Simulation summary

Compound; Symmetry; System; Method; Tensile surface stress τ averaged over in-plane directions [N/m]
AuAl; P21/m; (100) surface, ending in Al over Au; r2SCAN; 0.4
Cs; Im-3m; (211) surface, ending in Cs over Cs; r2SCAN; 0.0
CaZn2P2; P-3m1; (10-11) facet, Zn-terminated, with P beneath; r2SCAN; 0.5
MnP-type IrSi; Pnma; (100) facet, terminated by half a layer of Ir, with Si beneath; r2SCAN; 0.3